Calculated properties

rhombohedral Ge<sub>3</sub>Si<sub>3</sub>N<sub>8</sub> (space group R3, no. 146), biaxially strained by -2.4% in the (0001) plane by HSE06@PBE => calculated E<sub>gap</sub> 4.59 eV
trigonal Ga<sub>3</sub>InSeS<sub>3</sub> (space group P3m1, no. 156) by PBE+D3(BJ) => formation enthalpy -0.63 eV per atom